InNi₂SbO₆ in No. 146, at 600 K by r2SCAN+U → 50% quantile of the κ_L-weighted phonon frequency distribution for a 100 nm grain size 85 cm⁻¹, 90% quantile of the κ_L-weighted phonon frequency distribution for a 100 nm grain size 180 cm⁻¹